Calculated properties

Calculations on Ge-substituted InP (F-43m, 3.7% Ge occupancy on the P site, 7.3×10²⁰ cm⁻³) (periodic array of neutral dopants, at the undoped r2SCAN+rVV10 lattice, no spin-orbit coupling) with r2SCAN (remark: not checked against measurements; the mass is rough, as the band is strongly mixed) yield a Fermi-surface band velocity as a fraction of the undoped band's, corrected for folding by the dopant superlattice of 0.98.
Calculations on germanium at the silicon position (GeSi) in low quartz (SiO2) (in the growth that favours it most, with chemical potentials relative to the elements of -3.25 eV for Ge and -6.86 eV for Si) with r²SCAN with HSE06 band edges (remark: an unsure finite-size correction; not checked against measurements) yield a defect formation energy ΔH_D,q (q = -2, E_F = E_V) of 13.48 eV.
With r²SCAN+rVV10, we obtain for the reaction Si-N + HBr → Si-Br + H-N of one molecule with one Si-N bond in hydrogenated amorphous silicon carbon nitride (SiCN:H) with 39 at.% H (model composition Si36N22C28H54) (at one 1.76 Å bond picked for a low transition state, with the attacked Si bonded to 1 H, 1 N and 2 C, and the leaving N to 3 Si at angles of 112° and 128° to the bond) (remark: the glass is a bond-switching model; rough, as the saddle's unstable mode wasn't resolved; a higher saddle may lie on the way) a transition-state ΔZPE with respect to the free molecule and the bare glass of 0.14 eV.
With PBEsol, we obtain for interstitial Cl in a stack of amorphous SiO2 between Ru(0001) electrodes with 1.1 more O per nm² (1.9 Å from the electrode's outer plane at interface 1, 10.5×10¹³ per cm²) (remark: one site in one model) a Bader electrons gained by the electrode from the defect of -0.41 and a charge state of the Cl atom by Bader charge partitioning of -0.40 e.